Simulation summary

formula  symmetry  system  theory  result
cubic GaSb  F-43m  uniaxial tension along [100] superimposed on a constant hydrostatic pressure of 4 GPa, other stress components relaxed, stress and strain relative to the hydrostatic state  DFT (r2SCAN)  volume strain εV in tension at ε = 1% 0.3 %; volume strain εV in tension at ε = 2.5% 0.8 %; volume strain εV in tension at ε = 5% 1.7 %; volume strain εV in tension at ε = 7.5% 2.7 %; volume strain εV in tension at ε = 10% 3.8 %; volume strain εV in tension at ε = 12.5% 4.9 %
NiAl  Pm-3m  in uniaxial strain normal to (110), lateral lattice held  DFT (r2SCAN)  volume strain εV in tension at ε = 1.2% 1.2 %; volume strain εV in tension at ε = 3% 3.0 %; volume strain εV in tension at ε = 6% 6.0 %; volume strain εV in tension at ε = 9% 9.0 %